First-principles data

MS0 gives HfZr5P2As2 (Cm) (remark: doubtful: it includes the strain energy of another functional's geometry) a mixing energy relative to Hf3PAs and Zr3PAs in the Cmcm structure of 4.677 meV/atom.